Calculated properties

According to DFT (PBE), thortveitite (Sc2Si2O7) [C2/m] has a wavenumber of the lowest-lying optical phonon at the Brillouin zone centre (negative if imaginary) of 131.2 1/cm.
At the PET-OMAD-S (machine-learned potential) level, NiAs-type NiBi [P63/mmc] (-1% uniaxial strain along [0001]) shows a wavenumber of the lowest-lying optical phonon at the Brillouin zone centre (negative if imaginary) of 95.33 1/cm.
At the GFN1-xTB (tight binding) level, rhombohedral ordered Si0.5Sn0.5 [R-3m] (+1% equibiaxial strain in (11-20)) shows a wavenumber of the lowest-lying optical phonon at the Brillouin zone centre (negative if imaginary) of 39.18 1/cm.
According to PBE+D3(BJ), rhombohedral ordered In0.5Ga0.5S [R3m] (+1% equibiaxial strain in (0001)) has a wavenumber of the lowest-lying optical phonon at the Brillouin zone centre (negative if imaginary) of 56.14 1/cm.
At the PET-OMat-S (machine-learned potential) level, orthorhombic Au2CsBr3 [Cmcm] shows a wavenumber of the lowest-lying optical phonon at the Brillouin zone centre (negative if imaginary) of -43.68 1/cm.
According to r2SCAN meta-GGA, trigonal Al5Cu [P-3m1] (-4.5% strain applied along the [0001] axis) has a wavenumber of the lowest-lying optical phonon at the Brillouin zone centre (negative if imaginary) of 36.80 1/cm.
At the MACE-MPA-0 (machine-learned potential) level, GaNbC2 [P63mc] (+3% biaxial strain in the (11-20) plane) (remark: doubtful: it relaxed to a cell whose proportions differ from the given one's by over 8%) shows a wavenumber of the lowest-lying optical phonon at the Brillouin zone centre (negative if imaginary) of 80.84 1/cm.
According to DFT (PBEsol), cubic tungsten(VI) oxide (+2% equibiaxial strain in (110)) has a wavenumber of the lowest-lying optical phonon at the Brillouin zone centre (negative if imaginary) of -352.9 1/cm.